Simulation summary

| formula | symmetry | case | functional | remark | result |
|---|---|---|---|---|---|
| wolfram (W) | Pm-3n | A15 structure, (001)[110] shear, all other stress components relaxed | r2SCAN | past the first instability in r2SCAN | shear-induced dilatation at 28% shear strain 1.9 % |
| amorphous In-Ga-Zn oxide (In:Ga:Zn = 3:2:1) | - | O atom (neighbours Ga at 1.91 Å (which has 5 O), In at 2.10 Å (6 O), In at 2.18 Å (6 O), In at 2.20 Å (6 O)), defect-free, quenched sample 5, 1 eV broadening, energy scale calibrated to ZnO's measured peak | LAK with a full core hole on r²SCAN geometries | not checked against measurements; a learned potential made the glass | oxygen K-edge photoabsorption cross section at peak 1 of 3 1.06 Mb; cross section at the 2nd of 3 maxima in the O K-edge NEXAFS 0.85 Mb; oxygen K-edge X-ray absorption cross section at peak 3 of 3 0.68 Mb |
| gallium mononitride (GaN) | - | arsenic–lithium defect pair (As_N–Li_Ga), most stable configuration of each charge state | HSE06 | not checked against measurements | variation in defect formation energy with Fermi level at the top of the valence band, charge state -2, isotropic volume change of -1.5% 302 meV; variation in defect formation energy with Fermi level at the top of the valence band, charge state -2, isotropic volume change of +1.5% -304 meV; formation energy at -2% (001) biaxial strain relative to the unstrained crystal, charge state -2, Fermi level at the valence band maximum 494 meV; formation energy at +2% (001) biaxial strain relative to the unstrained crystal, charge state -2, Fermi level at the valence band maximum -860 meV; change in defect formation energy at -1% strain under uniaxial stress along [100] for charge state -2, most favorable orientation, Fermi level at the VBM 13 meV; change in defect formation energy at +1% strain under uniaxial stress along [100] for charge state -2, most favorable orientation, Fermi level at the VBM -170 meV |
| Hf₂Si₂O₅N₂ in non-crystalline form | - | reaction Si-O + H2 → Si-H + H-O of one molecule with one Si-O bond, one typical bond, r = 1.63 Å, θ(Si–O–Si) = 132°, nearest neighbors of attacked Si: 1 O and 3 N, of leaving O: 2 Si | r²SCAN+rVV10 | barely checked against measurements; a learned potential made the glass; probably about 0.2 eV too low, to judge by coupled cluster on molecules; the search is unsure in glasses with a metal; the highest of 2 saddles; the attacked bond doesn't fully break; a higher saddle may lie on the way; the search may have missed a lower form | E(TS) − E(free molecule) − E(empty glass) 2.32 eV; E_act with respect to the molecule's most favorable state next to the bond 2.55 eV |
| β-Si3N4(0001) with 6.0 NH2 and 6.0 NH per nm² | - | band of the Si-H stretch of SiH bonded to two Cl and N (one mode per cell) at the reacting site after the step N-H* + SiHCl3 → N-SiHCl2* + HCl, 1.5 nm² cell | PBEsol | such values missed their lab check in r2SCAN+rVV10; the product may have lower forms | ν̃_harm 2186 cm-1 |
| SiHCl₃ adsorbed on the F-precovered Si-terminated C54-TiSi₂(111) surface (13.2 F/nm²) | - | periodic surface cell of 1.36 square nanometres | r²SCAN+rVV10//rev-vdW-DF2 | the same calculation in rev-vdW-DF2 missed its lab check on clean surfaces; the surface itself rearranges; the layer rearranges into a lower form than its reference; a pose with a barely broken bond is lower; an adsorbed state may be short-lived; the search may have missed a lower arrangement of the layer; may include a further rebuilding of the surface; the layer is metastable | shift in adsorption energy vs. the clean surface (positive if weaker) -0.03 eV |
| [TeOCl(OH)₂(H₂O)]− in water | - | sq. pyramidal, singlet | B3LYP-D4/C-PCM with 12 explicit outer waters | - | average Te–Cl bond length 2.857 angstrom; average Te–O(oxo) bond length 1.870 angstrom; average Te–OH bond length 2.007 angstrom; average Te–O distance to the coordinated water molecules 2.858 angstrom; number of solute–outer water hydrogen bonds with the solute as donor 3; total number of HBs accepted from the outer solvating waters 7 |
| amorphous In-Ga-Zn-O (In:Ga:Zn = 1:3:2) | - | Ga atom (bonded to 4 O; 3.64 Å from the defect) at interstitial H (charge -1; as a hydroxyl; nearest metals Ga at 2.5 Å, Zn at 2.5 Å, Zn at 2.6 Å, Ga at 2.7 Å and In at 2.9 Å) | r2SCAN | such values missed their lab check; a learned potential made the glass; metals trap two of the electrons, and in HSE06 such forms are almost never as stable as charge +1; includes a lasting rearrangement of the glass; the sign means little, as η is near 1 | ⁷¹Ga quadrupole coupling constant (C_Q) -19.6 MHz; quadrupolar asymmetry parameter η_Q 0.90 |
| bare Ir(111) slab | - | surface Ir atom (bonded to H and 9 Ir, and to Si of the adsorbate; 0.1 Å above the adsorbate-free surface's top heavy atom; one of 3 alike) beside the adsorbed product of the step SiH3* → SiH2* + H* (earlier: SiH4 dissociates at its bond to H), coverage 0.98 × 10¹⁴ cm⁻² | PBEsol ΔSCF on r²SCAN+rVV10 geometries | its lab check passed, but had no case like this; one H had left the Si atom beforehand, which the equation doesn't show; the product may have lower forms | Ir 4f7/2 binding energy (referenced to the Fermi level, calibrated to one measured line) 60.48 eV; Ir 4f7/2 BE shift from the substrate signal -0.33 eV |
| tetragonal HfO₂:Sn (P42/nmc, Sn at 6.25% of cations) | - | lattice-matched to the polar phase's (001) plane under 0% biaxial strain, own minimum-energy orientation, cation disorder from a single Hf₃₀Sn₂O₆₄ SQS | r2SCAN | the same calculation in r2SCAN+rVV10 missed its lab check; the tetragonal cell is distorted, and is tetragonal only on average | one third of the trace of the static dielectric tensor at fixed strain 38.0; static ε^S_33 in the film frame, with the fourfold axis in the film plane 51.9; smallest principal component of the clamped static dielectric tensor 17.2; second-largest principal static permittivity at constant strain 44.9; largest principal static dielectric constant at fixed strain 52.0 |
| out-diffusion of F toward the Ru/Si-terminated RuSi(110) surface (CsCl type) | - | 1.4 F nm⁻², initial state: lowest-energy site 2.15–4.3 Å deep, final state: lowest-energy site ≤ 2.15 Å deep | r²SCAN+rVV10 on rescaled rev-vdW-DF2 geometries | not checked against measurements; the shallow and deep sites lie at nearly one depth | overall ΔE‡ (no ZPE correction) 0.12 eV |
| single adatom of Mo on the Cu(111) substrate capped with one pseudomorphic Ir layer | - | - | r²SCAN+rVV10 | not checked against measurements; the added element's arrangement is assumed | E_a (exchange mechanism, adatom with surface atom) 0.705 eV |